With r²SCAN+rVV10, we obtain for CaS₃Sn (C2/c) a formation energy of -1.2 eV/atom.